Calculated properties

Compound, Symmetry, Theory, E_f [eV atom⁻¹]
MoSn2, P6222, MACE-MPA-0 (machine-learned potential), 0.22